DFT results

Formula  Symmetry  System  Theory  Lattice thermal conductivity [W/(m K)]  Isotopically pure lattice thermal conductivity [W/(m K)]  Lattice thermal conductivity in 100 nm grains [W/(m K)]  Lattice thermal diffusivity [mm²/s]  Isochoric heat capacity [MJ/(m³ K)]  Heat capacity weighted anharmonic linewidth percent of frequency
B₄TeO₈  C2/c  at 300 K  r2SCAN  9.7  9.9  6.3  3.9  2.49  1.0